DFT results

Compound, Symmetry, Case, Functional, Result, observed
TaNb2MoCo8, P3m1, -, PBEsol, volume 12.1 Å3/atom, -
LiZn2ScO4, I-4, -, HSE06, ΔE relative to the I-42m configuration -0.436 meV atom⁻¹, -
C3H6N8, P-1, +1% (001) biaxial strain, r²SCAN+D4, E_strain 0.223 meV atom⁻¹; mean in-plane stress σ_∥ (positive = tensile) 0.400 GPa, -
GaAl5N5Sb, P3m1, +0.75% (0001) biaxial strain, r²SCAN+rVV10, electronic density of states near the Fermi level (within about 0.4 eV) 0.091 states/eV per atom; E_strain 1.611 meV atom⁻¹; mean in-plane stress σ_∥ (positive = tensile) 2.822 GPa, -
YCo5, P6/mmm, -2% uniaxial strain along [11-20], AM05, electronic density of states near the Fermi level (within about 0.2 eV) 1.578 states/eV per atom; spin polarization around the Fermi energy -73.39 %; max. atomic spin moment m_s 1.420 μB, "unstrained YCo5 (CaCu5 type, P6/mmm): ordered moment 1.72 μB (for Co, 3g site, neutron diffraction)"
SrAuGe3, I4mm, -, LDA, electronic density of states near the Fermi level (within about 0.2 eV) 0.241 states/eV per atom, -
Ta2RuCo, P4/mmm, -, PBEsol, ΔH_f -0.21 eV atom⁻¹, -
TaNbInC, P-3m1, -, HSE06, electronic density of states near the Fermi level (within about 0.2 eV) 0.336 states/eV per atom; Hill shear modulus 116.0 GPa; modulus of elasticity (Hill average) 287.6 GPa; C11 333.1 GPa; C12 84.62 GPa; C13 128.8 GPa, -